Calculated properties

At the DFT-r2SCAN level, Co on Si's site in diamond cubic Si (space group Fd-3m) (net spin 2 μB at charge -1 and 3 μB at charge -2) (remark: one charge would lose its carrier to a band; such values missed their lab check) shows an E(q = -1, R_eq of q = -2) − E(q = -1, R_eq of q = -1) of 0.10 eV, a S (q = -1, from the q = -2 geometry) of 4.9, an effective mode energy in charge state -1, one-dimensional -1/-2 configuration coordinate of 20 meV, an E(q = -2, R_eq of q = -1) − E(q = -2, R_eq of q = -2) of 0.11 eV, a S (q = -2, from the q = -1 geometry) of 5.4 and an effective mode energy in charge state -2, one-dimensional -1/-2 configuration coordinate of 20 meV. According to DFT-r2SCAN, Pt_i in quartz (silicon dioxide) (space group P3221) (M_tot = 0 μ_B at q = 0, M_tot = 1 μ_B at q = -1) (remark: one charge is never the lowest (negative U); such values missed their lab check) has an E(q = 0, R_eq of q = -1) − E(q = 0, R_eq of q = 0) of 2.00 eV. According to DFT-r2SCAN, a Tc atom occupying a Hf lattice site in m-hafnium(IV) oxide (N↑ − N↓ equivalent to 2 μB at q = -1 and 1 μB at q = -2) (remark: such values missed their lab check) has an E(q = -1, R_eq of q = -2) − E(q = -1, R_eq of q = -1) of 0.78 eV, a S (q = -1, from the q = -2 geometry) of 17, an effective mode energy in charge state -1, one-dimensional -1/-2 configuration coordinate of 38 meV, an E(q = -2, R_eq of q = -1) − E(q = -2, R_eq of q = -2) of 0.69 eV, a S (q = -2, from the q = -1 geometry) of 15 and an effective mode energy in charge state -2, one-dimensional -1/-2 configuration coordinate of 34 meV. At the HISS level, the C_Si–H_i center in beta-silicon nitride (N↑ − N↓ equivalent to 1 μB at q = -2 and 0 μB at q = -3, higher-lying local minimum at q = -2) (remark: one charge is never the lowest (negative U); such values missed their lab check) shows an E(q = -2, R_eq of q = -3) − E(q = -2, R_eq of q = -2) of 2.52 eV, a S (q = -2, from the q = -3 geometry) of 58, an effective mode energy in charge state -2, one-dimensional -2/-3 configuration coordinate of 41 meV, an E(q = -3, R_eq of q = -2) − E(q = -3, R_eq of q = -3) of 2.65 eV, a S (q = -3, from the q = -2 geometry) of 40 and an effective mode energy in charge state -3, one-dimensional -2/-3 configuration coordinate of 64 meV.